Computed values

a free-standing (100) film of 6 cation layers cut from polar orthorhombic (Pca21) Hf0.5Zr0.5O2, polar axis c, Hf and Zr in alternate planes, 1×2 cell, bare, doped with 1 Ta for Hf and 1 N for O per 51 Å² cell, dopants in the second cation layer at the face with the lower vacuum level before doping / r2SCAN on r2SCAN+rVV10 geometries (remark: not checked against measurements; the doped film is only metastable) / solution energy, taking up monoclinic TaON and giving off monoclinic HfO2: 0.329 eV per Ta / vacuum-level offset relative to its undoped value (high-E_vac face minus low-E_vac face, labelled prior to doping): 0.07 eV